First-principles data

- GaPbIO6 (space group P312): DFT (PBEsol) E_form -1.13 eV/atom
- AgSc3As2Te2 (space group P-4m2, no. 115): DFT (PBEsol) atomic volume 27.1 Å³/atom